Simulation summary

Formula & System & Method & Remark & lg(k$_{rev}$/s⁻¹) at 300 °C, site-normalised, unit coverages \\
\hline
SiH$_{4}$* decomposition to SiH$_{3}$* and H* on the (111) face of iridium carrying 1.9 acetylacetonate groups per square nanometer & 1.61 nm² cell, acac: acetylacetonate & harmonic transition-state theory on optB88-vdW//rev-vdW-DF2 & the same calculation in rev-vdW-DF2 missed its lab check on clean surfaces' barriers; a bond is so stretched that an adsorbate may be little more than its pieces; the path may rise further; only an estimate, as no saddle converged & -5.9 \\